DFT results

Compound; Method; Result
LaRh (010) (Cmcm)/InAs (100) (F4̄3m) stack, coincidence cell 2; r²SCAN+rVV10; "closest atomic contact across the interface 2.54 Å; interface dipole barrier -1.40 eV"
HfN (100) (Fm3̄m)/ZnS (110) (F4̄3m) stack; r²SCAN+rVV10; "closest atomic contact across the interface 2.52 Å; interface dipole barrier -2.43 eV"
I41md TaAs(103) on Fm-3m HgF2(111); r²SCAN+rVV10; "closest atomic contact across the interface 1.95 Å; interface dipole barrier -1.32 eV"
Pt₃Te₄ (0001) (R3̄m)/ZnSe (111)A (F4̄3m) stack; r²SCAN+rVV10; "closest atomic contact across the interface 2.84 Å; interface dipole barrier -0.278 eV"
Ag (100) (Fm3̄m)/ZnSb₂O₆ (100) (P4₂/mnm) stack; r²SCAN+rVV10; "closest atomic contact across the interface 2.22 Å; interface dipole barrier -2.21 eV"
Pm-3m HoRh(100) on F-43m BAs(100), fit 2; r²SCAN+rVV10; "closest atomic contact across the interface 2.03 Å; interface dipole barrier -0.812 eV"
Mo₂N (001) (I4₁/amd)/TiO₂ (100) (P4₂/mnm) stack; r²SCAN+rVV10; "closest atomic contact across the interface 2.02 Å; interface dipole barrier -1.71 eV"
Cu (111) (Fm3̄m)/CdF₂ (111) (Fm3̄m) stack; r²SCAN+rVV10; "closest atomic contact across the interface 2.25 Å; interface dipole barrier 0.0221 eV"
CdCl₂ (0001) (R3̄m)/Si (111) (Fd3̄m) stack, coincidence cell 2; r²SCAN+rVV10; closest atomic contact across the interface 2.27 Å
PrCd (100) (Pm3̄m)/Ar (100) (Fm3̄m) stack; r²SCAN+rVV10; "closest atomic contact across the interface 4.45 Å; interface dipole barrier 0.351 eV"
Pt (111) (Fm3̄m)/Al₂O₃ (0001) (R3̄c) stack; r²SCAN+rVV10; "closest atomic contact across the interface 2.48 Å; interface dipole barrier 1.56 eV"
W (110) (Im3̄m)/Pb₂ZrTiO₆ (110) (I4mm) [perovskite (100)] stack; r²SCAN+rVV10; "closest atomic contact across the interface 2.00 Å; interface dipole barrier 1.64 eV"
SrS (100) (Fm3̄m)/Ba₂BiSbO₆ (011̄2) (R3̄) stack; r²SCAN+rVV10; closest atomic contact across the interface 2.46 Å
Ru (101̄1) (P6₃/mmc)/Sr₃P₂O₈ (0001) (R3̄m) stack, coincidence cell 2; r²SCAN+rVV10; "closest atomic contact across the interface 2.41 Å; interface dipole barrier 3.38 eV"
HgIn (011̄2) (R3̄m)/Si (111) (Fd3̄m) stack, coincidence cell 2; r²SCAN+rVV10; closest atomic contact across the interface 2.55 Å
CrO₂ (110) (P4₂/mnm)/VH₂ (110) (Fm3̄m) stack, coincidence cell 2; r²SCAN+rVV10; "closest atomic contact across the interface 1.79 Å; ΔΦ (film relative to the substrate) 2.18 eV"
MoTe₂ (001) (P2₁/m)/ZnF₂ (100) (P4₂/mnm) stack; r²SCAN+rVV10; "closest atomic contact across the interface 3.03 Å; interface dipole barrier -0.499 eV"
Sn (100) (I4₁/amd)/SrN₂O₆ (100) (Pa3̄) stack; r²SCAN+rVV10; "closest atomic contact across the interface 2.98 Å; interface dipole barrier -0.474 eV"
TiC (100) (Fm3̄m)/Hg₃S₂Cl₂ (100) (I2₁3) stack; r²SCAN+rVV10; "closest atomic contact across the interface 2.26 Å; interface dipole barrier -1.16 eV"
Au (111) (Fm3̄m)/NiWO₄ (010) (P2/c) stack; r²SCAN+rVV10; "closest atomic contact across the interface 2.59 Å; interface dipole barrier 0.145 eV"
PtSe₂ (0001) (P3̄m1)/Si₃N₄ (0001) (P6₃/m) stack; r²SCAN+rVV10; "closest atomic contact across the interface 2.50 Å; interface dipole barrier -1.09 eV"
AuSn (0001) (P6₃/mmc)/KInTe₂ (100) (I4/mcm) stack; r²SCAN+rVV10; "closest atomic contact across the interface 2.65 Å; interface dipole barrier 0.143 eV"
TaS₃ (102̄) (P2₁/m)/BaTe₂ (112) (I4/mcm) stack; r²SCAN+rVV10; "closest atomic contact across the interface 3.02 Å; interface dipole barrier 0.707 eV"
Ag (111) (Fm3̄m)/BaTe (100) (Fm3̄m) stack; r²SCAN+rVV10; "closest atomic contact across the interface 3.07 Å; interface dipole barrier 1.42 eV"
Ti₂AlN (0001) (P6₃/mmc)/InGaO₃ (0001) (P6₃/mmc) stack; r²SCAN+rVV10; "closest atomic contact across the interface 1.92 Å; interface dipole barrier 0.417 eV"
NdCd (110) (Pm3̄m)/BN (0001) (P6₃/mmc) stack; r²SCAN+rVV10; "closest atomic contact across the interface 2.91 Å; interface dipole barrier 1.52 eV"
CoAl (110) (Pm3̄m)/ScF₃ (110) (Pm3̄m) stack; r²SCAN+rVV10; "closest atomic contact across the interface 1.95 Å; interface dipole barrier -1.66 eV"
Hf (101̄0) (P6₃/mmc)/AlGaN₂ (010) (Pmc2₁) [wurtzite (10-10)] stack; r²SCAN+rVV10; "closest atomic contact across the interface 2.02 Å; interface dipole barrier -0.494 eV"
BaMoO₃ (100) (Pm3̄m)/LaCuOSe (102) (P4/nmm) stack; r²SCAN+rVV10; "closest atomic contact across the interface 2.04 Å; interface dipole barrier 0.0222 eV"
Ti₅Si₄ (001) (P4₁2₁2)/BaSe (100) (Fm3̄m) stack; r²SCAN+rVV10; "closest atomic contact across the interface 2.52 Å; interface dipole barrier 1.00 eV"
ScPt (110) (Pm3̄m)/TiO₂ (110) (P4₂/mnm) stack; r²SCAN+rVV10; "closest atomic contact across the interface 2.12 Å; interface dipole barrier -1.38 eV"
NbP (101) (I4₁md)/GaSb (110) (F4̄3m) stack; r²SCAN+rVV10; "closest atomic contact across the interface 2.39 Å; interface dipole barrier 0.374 eV"